Computed values

AlGaNAs (space group No. 1) by r²SCAN+rVV10 (remark: doubtful: it includes the strain energy of another functional's geometry) -> relative energy vs. the Cm ordering with 67% heteroatomic pairs -0.893 meV/atom